Formula; Symmetry; Case; Functional; Near-Fermi-level density of states (DOS, window half-width ≈ 0.4 eV) [states/eV per atom]; Spin polarization near the Fermi level [%]; net spin magnetic moment per cell [Bohr magnetons]; max. atomic spin moment ms [Bohr magnetons]
USiSe; I4/mmm; neutral B interstitial, 30-atom cell; r²SCAN; 0.753; 76.21; 22.8; 2.152